Simulation summary

Q: What does HSE06 hybrid DFT give for CsRb4I5 (space group Immm)?
A: The heat of formation is -1.72 eV/atom.